Calculations on lanthanum-site yttrium complexed with lanthanum-site aluminum in hexagonal La2O3 (charge state 0) with r2SCAN yield a QTAIM charge of a single La atom 3.3 Å away from the defect centre of 2.09 e, a QTAIM charge of a single O atom 3.3 Å away from the defect centre of -1.44 e, a QTAIM charge of a single O atom 4.0 Å away from the defect centre of -1.45 e, an O Bader charge (mean of 2 atoms, 4.3 Å from defect centre) of -1.41 e, a QTAIM charge of a single La atom 4.4 Å away from the defect centre of 2.10 e and a QTAIM charge of a single La atom 4.5 Å away from the defect centre of 2.11 e. Calculations on an extra La atom in amorphous CaMgSi2O6 (charge +3, mean over cells) with r2SCAN (remark: a learned potential made the glass) yield an atoms-in-molecules charge of La at the migration TS of 2.24 e, a total spin moment at the transition state (TS) of the hop of 0.0 μ_B, a nearest-neighbour distance of La at the migration saddle point of 2.27 Å and a strain energy of the glass at the transition state of migration of 7.21 eV. With r2SCAN, we obtain for lanthanum diffusing by the vacancy mechanism in nickel silicide (Ni3Si) [No. 221] (replacing nickel, with a nickel-site vacancy as its partner) (remark: in the lowest pair an atom of Si has filled the Ni vacancy and left its own site empty) a net atomic charge of La from Bader analysis, lowest-energy state of 1.13 e, a magnetic moment of the lanthanum atom in the minimum-energy configuration of 0 μ_B, a defect-induced volume change upon relaxation, lowest-energy state of 14.4 Å3, a minimum La-Ni distance in the ground state of 2.40 Å and a minimum La-Si distance in the ground state of 2.98 Å. With r2SCAN, we obtain for lanthanum diffusing by the vacancy mechanism in intermetallic RuTi [No. 221] (replacing titanium, with a titanium-site vacancy as its partner) a net atomic charge of La from Bader analysis, lowest-energy state of 0.95 e, a magnetic moment of the lanthanum atom in the minimum-energy configuration of 0 μ_B, a defect-induced volume change upon relaxation, lowest-energy state of 7.4 Å3, a minimum La-Ru distance in the ground state of 2.67 Å and a minimum La-Ti distance in the ground state of 3.17 Å. With r2SCAN, we obtain for La interstitial in a-Ru70Ta30 (initially placed in the largest voids and relaxed, averaged over sites) (remark: a learned potential made the glass) a Bader charge of La at its equilibrium site of 1.04 e, a La Bader volume at the local minimum of 17.9 Å3, a local moment on the La atom at its resting site of 0 μ_B and a first-neighbour distance of the La atom at its local energy minimum of 2.64 Å. With r2SCAN, we obtain for aluminum-site lanthanum in intermetallic RuAl [No. 221] a La Bader charge of 0.71 e, a magnetic moment on the La atom of 0 μ_B, a relaxation volume ΔV_rel of 12.1 Å3, a shortest lanthanum-ruthenium distance of 2.63 Å and a shortest lanthanum-aluminum distance of 3.09 Å. Calculations on an extra lanthanum atom in compacted amorphous SiO2 (total cell charge 0, mean over cells of the lowest-energy site) with r2SCAN (remark: the glass is a bond-switching model) yield a net Bader charge of La of 2.10 e and a total spin moment of the cell of 1 μ_B.